First-principles data

Q: What does DFT-LDA give for ordered In0.5Ga0.5As (space group P-4m2, tetragonal) (on the lattice of InGaSb2)?
A: The second-order elastic constant C44 is 29.45 GPa, the VRH Poisson's ratio is 0.056, the longitudinal acoustic velocity (polycrystalline average) is 3.470 km s⁻¹, the polycrystalline transverse sound velocity is 2.379 km s⁻¹ and the ΘD (elastic) is 247.3 K.

Task: estimate the DFT (PBE) result for Ca2Hg2CSe (space group P-6, hexagonal).
Answer: N(E) within ~0.4 eV of EF 0.304 states/eV per atom

Q: What does DFT (PBE) give for ordered Nb0.5Ta0.5Co2 (space group F-43m, cubic)?
A: The N(E) within ~0.2 eV of EF is 1.528 states/eV per atom.

Task: estimate the DFT (PBE) result for In2AlP2As (space group P3m1).
Answer: D_calc 4.285 g/cm³, average nearest-neighbour interatomic distance 2.518 Å, a 4.151 Å, lattice parameter c 10.22 Å and In-site bond length averaged over the 4 nearest neighbours 2.581 Å

Task: estimate the r2SCAN meta-GGA result for Pb3Zr2TiO9 (space group Amm2) (-4.5% biaxial strain in the (100) plane).
Answer: a 4.208 Å, b 16.64 Å, lattice parameter c 5.655 Å, D_calc 8.354 g/cm³, average nearest-neighbour interatomic distance 2.053 Å and min. Pb–1NN distance 2.395 Å

Task: estimate the DFT (PBEsol) result for ordered CdS0.25Se0.5Te0.25 (space group P3m1, trigonal) (remark: doubtful).
Answer: second-order elastic constant C44 11.87 GPa, VRH Poisson's ratio 0.394, longitudinal acoustic velocity (polycrystalline average) 3.415 km s⁻¹, polycrystalline transverse sound velocity 1.431 km s⁻¹ and ΘD (elastic) 157.4 K

Q: What does SevenNet-l3i5 (machine-learned potential) give for CdTeO4 (space group F-43m) (at 1.5 GPa)?
A: The V/N is 32 A^3/atom.

Task: estimate the DFT (PBEsol) result for Ga2SbBr (space group R-3m, rhombohedral).
Answer: calculated band-gap energy 0.0 eV